Calculated properties

- tungsten (110) surface with an ordered (2×1) oxygen adlayer in three-fold hollows at half-monolayer coverage, reaction Ru(EtCp)2 → C14H17Ru* + H* (by C-H scission, on the surface's metal atoms; Ru(EtCp)2 = bis(ethylcyclopentadienyl)ruthenium) at a full inhibitor layer of butanethiol (bound by BuSH → C4H9S* + ½ H2; 5.3 per nm²), 1.70 nm² cell, gas at 10 Pa: transition-state theory on r²SCAN+rVV10 (remark: not checked against measurements; from a constrained structure, not a true saddle; with estimated vibrations) Arrhenius activation energy of the reaction from the adsorbed state (250 °C) 6.74 eV, log10 of the prefactor of the reaction from the adsorbed state in s⁻¹ (250 °C) 13.5, log10 of the rate constant of the reaction from the adsorbed state in s⁻¹ (250 °C) -51.4, log10 of the reaction probability per collision (250 °C) -64.5